DFT results

With DFT-r2SCAN, we obtain for MgZrCoRh in P4mm a reflectivity at 450 nm of 47 %, a reflectivity at 550 nm of 48 %, a reflectivity at 633 nm of 51 % and a reflectivity at 650 nm of 51 %.